Computed values

Zr₂Co₂₁B₆ (space group Fm3̄m), (110) surface plane by r2SCAN → surface energy per unit area 2.66 J m⁻²
Rb₂InGe₄As₇ (space group Cm), (401) surface plane by r²SCAN+rVV10 → surface energy per unit area 0.46 J m⁻²
Ba3SrSb2O9 (space group P-1), (10-1) surface by r2SCAN (remark: perhaps lowered by a distortion) → surface energy per unit area 1.09 J m⁻²
gamma-Ti₃O₅ (space group C2/c), (112̄) surface plane by r2SCAN (remark: perhaps lowered by a distortion) → surface energy per unit area 1.17 J m⁻²
NbRh₄In₃ (space group I4/mmm), (100) surface plane by r2SCAN → surface energy per unit area 1.65 J m⁻²
Y₃RuO₆ (space group R3̄), (213̄1) surface plane by r2SCAN → surface energy per unit area 1.24 J m⁻²
Zr₂CuGe₄ (space group Cmcm), (151) surface plane by r2SCAN → surface energy per unit area 1.52 J m⁻²
Cs₄InI₅ (space group P4), (111) surface plane by r²SCAN+rVV10 → surface energy per unit area 0.23 J m⁻²
Mn2Pd3 (space group I4/mmm), (107) surface by r2SCAN → surface energy per unit area 1.61 J m⁻²
CaTi₂N₃ (space group Immm), (001) surface plane by r2SCAN → surface energy per unit area 1.50 J m⁻²
Al₂TeSe₂ (space group Cc), (201) surface plane by r2SCAN → surface energy per unit area 0.32 J m⁻²
Fe₅B₃ (space group I4/mcm), (111) surface plane by r2SCAN → surface energy per unit area 2.85 J m⁻²
Ca₃Pd₆Bi₅ (space group Immm), (011) surface plane by r2SCAN → surface energy per unit area 0.56 J m⁻²
YFe₂Si₂ (space group I4/mmm), (105) surface plane by r2SCAN → surface energy per unit area 1.83 J m⁻²
Ti₄VGe₃ (space group P3̄1m), (21̄1̄2) surface plane by r2SCAN → surface energy per unit area 1.96 J m⁻²
Mn2Fe3Al (space group Cmmm), (111) surface by r2SCAN → surface energy per unit area 2.32 J m⁻²
RbMg4Sn3 (space group P4/mmm), (001) surface by r2SCAN → surface energy per unit area 0.57 J m⁻²
Th2NiP2 (space group P63/mmc), (10-11) surface, no spin by r2SCAN → surface energy per unit area 1.53 J m⁻²
TaVO₅ (space group Pnma), (011) surface plane by r2SCAN → surface energy per unit area 0.69 J m⁻²
NaGaSe₂ (space group I4/mcm), (110) surface plane by r²SCAN+rVV10 (remark: may be polar) → surface energy per unit area 1.04 J m⁻²
Ti3NiO (space group Cmcm), (131) surface, no spin by PBEsol → surface energy per unit area 2.17 J m⁻²
Pr₃Ge₂Si₂ (space group Immm), (100) surface plane by r2SCAN → surface energy per unit area 0.87 J m⁻²
filled skutterudite SrFe₄Sb₁₂, (100) surface plane by r2SCAN → surface energy per unit area 0.69 J m⁻²
NbAs₂ (space group C2/m), (401̄) surface plane by r2SCAN → surface energy per unit area 1.36 J m⁻²
Li₅PS (space group P4/mmm), (101) surface plane by r2SCAN → surface energy per unit area 0.47 J m⁻²
Ba3Bi2TeO9 (space group P-3c1), (10-11) surface by r2SCAN (remark: perhaps lowered by a distortion) → surface energy per unit area 0.65 J m⁻²
MgCoNi (space group Amm2), (001) surface plane by r2SCAN → surface energy per unit area 1.64 J m⁻²
diamond (C), (331) surface plane by r²SCAN+rVV10 → surface energy per unit area 5.58 J m⁻²; vs expt.: C (diamond, Fd-3m): surface energy 5 J/m² (freshly cleaved, rounded value)
Ca2GaSbS5 (space group Pnma), (010) surface by r²SCAN+rVV10 (remark: perhaps lowered by a distortion) → surface energy per unit area 0.39 J m⁻²
HfNb₆Mo₂ (space group C2/m), (101) surface plane by r2SCAN → surface energy per unit area 2.46 J m⁻²
TaAlB (space group Cmcm), (010) surface plane by r2SCAN → surface energy per unit area 1.67 J m⁻²
Hf₂Ni (space group I4/mcm), (101) surface plane, treated as non-magnetic by r2SCAN → surface energy per unit area 2.03 J m⁻²